| crystal | symmetry | case | theory | result |
|---|---|---|---|---|
| strontium thioaluminate (023) | Cccm, orthorhombic | terminated by AlS over S, from the bulk band edges | DFT-r2SCAN | ionisation energy 6.55 eV |
| Cd0.875Fe0.125Se | P63mc, hexagonal | random alloy | r2SCAN+rVV10 | average Cd–Se nearest-neighbor distance 2.64 Å; average Fe–Se nearest-neighbor distance 2.47 Å |